First-principles data

compound & space group & system & functional & remark & result & observed \\
\hline
Ga7P2As2Sb3 & R3m & - & PET-OMat-S (machine-learned potential) & - & V/N 25.5 Å³/atom & - \\
zircon-type lutetium orthovanadate & - & +1% strain applied along the [110] axis & DFT-PBEsol & - & E(ε) − E(0) 0.204 meV/atom; uniaxial stress σ (positive in tension) 0.773 GPa & - \\
As3Cd2RbZn2 & P-4m2, #115 & - & PBE0 & - & V/N 25.2 Å³/atom & - \\
ordered Li0.5Na0.5AlSe2 & Pmm2, #25 & - & PET-OMAD-S (machine-learned potential) & - & V/N 24.6 Å³/atom & - \\
Sc3YN2 & P63/mmc & - & DFT-r2SCAN & - & unit-cell edge length a 3.245 Å; lattice parameter c 22.26 Å; mass per unit volume 4.120 g cm⁻³; mean nearest-neighbour distance 2.395 Å; shortest Sc nearest-neighbour distance 2.207 Å; maximum distance from Sc to its first-shell neighbors 2.300 Å & - \\
B2CoFe2 & P4/mbm, #127 & - & DFT (LDA) & doubtful: it relaxed to a cell whose proportions differ from the given one's by over 8% & compression modulus 340 GPa & - \\
ordered Cs0.5Rb0.5LaO2 & P-6m2, #187 & -3% strain applied along the [1-100] axis & DD-RSH-CAM & - & calculated E_gap 5.54 eV & - \\
AuPdS4V2 & P312, #149 & - & DFT-r2SCAN & - & V/N 16.3 Å³/atom & - \\
Au4BiIn2Sb & Cmme, #67 & - & rMS-RPBEl & doubtful & density of states N(E) averaged over approximately EF ± 0.4 eV 0.411 states/eV per atom & - \\
ScGa3C3 & P63/mmc & - & PET-OMat-S (machine-learned potential) & - & V/N 12.3 Å³/atom & - \\
Al4NiPt2Rh & Imm2, #44 & -0.8% strain applied along the [010] axis & DFT-r2SCAN & - & b-axis lattice constant 5.916 Å; mass per unit volume 10.16 g cm⁻³; mean nearest-neighbour distance 2.567 Å; shortest Al nearest-neighbour distance 2.533 Å; maximum distance from Al to its first-shell neighbors 3.149 Å; mean transverse normal strain 0.375 % & - \\
CrMn6Ti5 & Immm, #71 & at 7.5 gigapascals & DFT-r2SCAN & - & V/N 12.2 Å³/atom & - \\
Hf2Co2Cu & P4/mbm & - & DFT-PBEsol & - & second-order elastic constant C33 206.4 GPa; second-order elastic constant C44 70.53 GPa; Poisson's ratio (Voigt–Reuss–Hill average) 0.378; longitudinal sound velocity vl (polycrystalline) 4.300 km/s; transverse elastic wave velocity in the polycrystal 1.903 km/s; θD from elastic constants 260.9 K & - \\
anatase TiO2 & I41/amd & -1% uniaxial strain along [100] & revM06 & - & calculated E_gap 5.86 eV & unstrained TiO2 (anatase, I41/amd): band gap 3.2 eV (bulk value) \\
C10H10FeN4O10 & P-1 & at 4.5 GPa & PBEsol+DMFT & - & largest persistent d-electron local moment in the paramagnet 3.850 μB; largest instantaneous d-shell magnetic moment 3.874 μB & - \\
BaNaNbO6Pb & F-43m, #216 & - & DFT-r2SCAN & - & ΔEf -2.34 eV/atom & - \\
ClISc & P1, #1 & (001) in-plane biaxial strain of +1.5% & r²SCAN+D3(BJ) & - & unit-cell edge length a 7.593 Å; b-axis lattice constant 7.705 Å; lattice parameter c 8.026 Å; mass per unit volume 3.892 g cm⁻³; mean nearest-neighbour distance 2.680 Å; shortest Cl nearest-neighbour distance 2.521 Å & - \\
CaMnO2 & P4/mmm, #123 & ↑↓↑↓ spin order & DFT-r2SCAN & - & magnetic moment per atom 0.00 μB/atom & - \\
CoNi2Cd & P4/mmm & - & DFT (LDA) & - & magnetic moment per atom 0.62 μB/atom & - \\
Al7Pt5Rh2 & Cmmm, #65 & - & DFT-r2SCAN & - & V/N 14.0 Å³/atom & - \\
ordered Sc0.5Ga0.5N & R-3m, #166 & - & DFT-r2SCAN & without LO-TO splitting & highest-frequency Γ mode without LO–TO splitting 658 cm⁻¹ & - \\
Ba2EuSb2 & P-3m1 & - & PET-OMat-S (machine-learned potential) & - & VRH shear modulus G 11.26 GPa; Hill Young's modulus EH 29.57 GPa; second-order elastic constant C11 41.83 GPa; second-order elastic constant C12 23.02 GPa; second-order elastic constant C13 17.10 GPa; second-order elastic constant C33 40.26 GPa & - \\
C8O4Te2 & Pnnm & +1% biaxial strain in the (001) plane & DSH & - & calculated direct gap Eg,dir 2.766 eV & - \\
Sr3Fe2O4I2 & I4/mmm & - & SCAN+rVV10 & doubtful: it includes the strain energy of another functional's geometry & ΔEf -2.25 eV/atom & - \\
Cl2GeH2 & C2/m, #12 & - & MS2 & - & calculated E_gap 2.95 eV & - \\
copper indium telluride (CuInTe2) & I-42d, #122 & - & DFT-HSE06 & - & calculated E_gap 0.97 eV & band gap 0.95 eV (chalcopyrite, 298 K) \\
Au3Pd4V & Fmmm, #69 & (001) in-plane biaxial strain of -3% & DFT-PBEsol & - & V/N 14.9 Å³/atom & - \\
CdInNaS4Zn & P1, #1 & - & DFT-HSE06 & - & V/N 24.5 Å³/atom & - \\
Cu2GaLa & P6_3/mmc, #194 & - & mBEEF & - & V/N 19.3 Å³/atom & - \\
Hf3Ir2Ru4Sc3 & P4/mmm, #123 & - & DFT-PBEsol & - & compression modulus 195 GPa & - \\
Gd6O12Ta & R-3, #148 & - & DFT-PBEsol & - & ΔEf -3.43 eV/atom & - \\
lead zirconate (PbZrO3) & Amm2, #38 & shear strain of +1.5% between the [100] and [010] directions & DFT-r2SCAN & - & directionally averaged hole effective mass (harmonic mean) 0.612 mₑ; E(ε) − E(0) 0.745 meV/atom; stress in shear 1.084 GPa & - \\